First-principles data

Zr4Rb5F21 (P2_1) / r²SCAN+rVV10 / theoretical band gap 6.69 eV
cubic perovskite potassium magnesium hydride, (100) surface plane / DFT-r2SCAN / surface energy 0.46 J/m²
RbKAuBi (Pnma) / DFT-HSE06 / theoretical Eg^dir 1.56 eV / theoretical band-gap energy (incl. SOC) 1.32 eV
ScCu3O3 (C222_1) / DFT-r2SCAN / magnetic moment per atom 0.00 μB per atom
NbRuO5 (P2_1/c) / r²SCAN+rVV10 / calculated density 5.83 g/cm^3 / energy above the convex hull of competing phases 18 meV atom⁻¹ / cohesive energy per atom 5.94 eV/atom
Li3BP2O8 (C2/c) / DFT-r2SCAN / shear modulus 33 GPa / tensile modulus 85 GPa
B2S (I4_1/amd) / DFT-HSE06 / theoretical Eg^dir 2.33 eV
Tc2TiO6 (Pbcn) / r²SCAN+U / shear modulus 90 GPa / tensile modulus 239 GPa
ilmenite-type magnesium metasilicate / DFT-PBEsol / magnetic moment per atom 0.00 μB per atom
Sn2Pd6Ge (P-6) / DFT-r2SCAN (remark: the crystal is unstable) / exothermicity of reaction with solid S 0.54 eV per S atom
As4Te4 (P2_1/c), (140) surface plane / DFT-r2SCAN / surface energy 0.08 J/m²
Mn3AlAs3 (P42/mnm) / r²SCAN+rVV10 / average volume per atom 20.9 Å³ per atom
Ga2Ni2O5 (P2_1/m) / r²SCAN+U / theoretical Eg^dir 2.45 eV
Nb2SeS2 (P-3m1) / r²SCAN+rVV10 / calculated density 5.56 g/cm^3 / energy above the convex hull of competing phases 247 meV atom⁻¹ / cohesive energy per atom 5.49 eV/atom / Fermi-level density of states 0.35 per eV per atom
FeB3O6 (P6_3/mmc) / r²SCAN+U / average volume per atom 12.7 Å³ per atom
Mo4W3Nb2 (P-3m1), (20-21) surface plane / DFT-r2SCAN / surface energy 3.43 J/m²
Ni3ZnO4 (Pm-3m) / r²SCAN+U / largest site-resolved magnetic moment 1.66 μ_B / spontaneous magnetization 0.00 T / energy gain of the FM state over the most stable alternative spin configuration -111 meV per magnetic atom
AlPdAg2 (P2_1) / DFT-r2SCAN / average volume per atom 15.9 Å³ per atom
MoTiCrO6 (P-42_1m), double counting: following, kelvin: 600 / PBEsol+DMFT at 600 K / relative spectral weight of the magnetic ions at the poorer edge of that gap 66 %
CuFeMn2N (P4/mmm), (001) surface plane / DFT-r2SCAN / surface energy 1.80 J/m²
SnFeBa (P6_3/mmc) / DFT-r2SCAN / calculated density 5.41 g/cm^3 / energy above the convex hull of competing phases 405 meV atom⁻¹ / cohesive energy per atom 3.48 eV/atom / Fermi-level density of states 0.12 per eV per atom
silver antimony sulfide (AgSbS2) (C2/c) / DFT-r2SCAN / calculated density 5.45 g/cm^3 / energy above the convex hull of competing phases 36 meV atom⁻¹ / cohesive energy per atom 3.06 eV/atom; vs lab value: AgSbS2 (miargyrite, C2/c): density 5.25 g/cm³
YS2 (P21/c) / DFT-r2SCAN / theoretical band gap 2.62 eV
LiLa2Cr3O12C2 (P-1) / DFT-r2SCAN / calculated density 4.83 g/cm^3 / energy above the convex hull of competing phases 24 meV atom⁻¹ / cohesive energy per atom 6.01 eV/atom